{"formula": "Pb7S4Se3", "sg": "R-3m", "case": "+0.75% uniaxial strain parallel to [0001]", "xc": "DFT (PBE)", "electron band mass [mₑ]": 0.15}
{"formula": "Cs2SnICl5", "sg": "I4mm", "case": "+3% biaxial (100) strain at constant perpendicular cell length", "xc": "DFT (PBE)", "electron band mass [mₑ]": 0.63}
{"formula": "Si2GeO6", "sg": "C222", "case": "+2% biaxial (010) strain at constant perpendicular cell length", "xc": "mBJ", "electron band mass [mₑ]": 0.61}
{"formula": "Y2HfGeO7", "sg": "Cm", "xc": "DFT (PBE)", "electron band mass [mₑ]": 0.50}
{"formula": "SnGeO2", "sg": "P4/nmm", "case": "+1.6% biaxial strain in the (001) plane, other dimensions held", "xc": "DFT-LDA", "electron band mass [mₑ]": 0.25}
{"formula": "SnSi2O6", "sg": "C222", "case": "at the lattice parameters of GeSi2O6", "xc": "r2SCAN meta-GGA", "electron band mass [mₑ]": 0.62}
{"formula": "ZnCd2WN4", "sg": "Pc", "xc": "DFT (PBEsol)", "electron band mass [mₑ]": 0.74}
{"formula": "As3N5", "sg": "Imm2", "case": "(100)-plane biaxial strain: +1.2%", "xc": "r2SCAN+rVV10", "electron band mass [mₑ]": 0.26}
{"formula": "CdZn3O4", "sg": "Cm", "case": "under an applied pressure of 12 GPa", "xc": "DFT (PBE)", "electron band mass [mₑ]": 0.09}
{"formula": "Sb4Se3Te3", "case": "sheet, +1.5% biaxial strain in its plane", "xc": "DFT (PBE)", "remark": "doubtful: the gap is so narrow that the bands may be inverted", "electron band mass [mₑ]": 0.11}
{"formula": "ScCu2InO4", "sg": "P2/m", "case": "-1.5% uniaxial strain parallel to [100]", "xc": "DFT (PBEsol)", "electron band mass [mₑ]": 0.65}
{"formula": "PbSnCl6", "sg": "R3", "xc": "PBE+D3", "electron band mass [mₑ]": 1.52}
{"formula": "h-boron nitride", "sg": "P63/mmc", "case": "ε = +2% along [11-20], all other strain components zero", "xc": "DFT-LDA", "electron band mass [mₑ]": 0.51}
{"formula": "Ge3SiO8", "sg": "Immm", "xc": "DFT-LDA", "electron band mass [mₑ]": 0.31}
{"formula": "tin monocarbide", "sg": "P63mc", "xc": "DFT (PBEsol)", "electron band mass [mₑ]": 0.08}
{"formula": "BaMgSe2", "sg": "R-3m", "xc": "PBE+D4", "electron band mass [mₑ]": 0.41}
{"formula": "ZrSnO4", "sg": "C2", "xc": "r2SCAN meta-GGA", "electron band mass [mₑ]": 0.75}
{"formula": "Ga4As3P", "sg": "Cm", "xc": "PBE+D3+SOC", "electron band mass [mₑ]": 0.09, "measured": "GaP0.25As0.75 (alloy, F-43m): electron mass 0.15 m_e (5.7e+18 carriers per cm³, 300 K, n-type, reflectivity and Faraday rotation)"}
{"formula": "WMo3O12", "case": "two-dimensional crystal, -1% in-plane biaxial strain", "xc": "r2SCAN meta-GGA", "electron band mass [mₑ]": 0.51}
{"formula": "Ge2Si", "sg": "Imma", "case": "+1.5% shear strain between [001] and [100]", "xc": "r2SCAN meta-GGA", "electron band mass [mₑ]": 0.22}
{"formula": "In2B3N5", "sg": "Fmm2", "case": "under an applied pressure of 1.5 GPa", "xc": "rev-vdW-DF2", "electron band mass [mₑ]": 0.50}
{"formula": "Hf3ZrO8", "sg": "P-4m2", "case": "(110)-plane biaxial strain: +3%", "xc": "DFT (PBEsol)", "electron band mass [mₑ]": 1.00}
{"formula": "m-zirconium oxide", "xc": "rev-vdW-DF2", "electron band mass [mₑ]": 1.46}
{"formula": "Ge3Si3N8", "sg": "Pm", "case": "(010)-plane biaxial strain: -1%", "xc": "PBE+D3", "electron band mass [mₑ]": 0.45}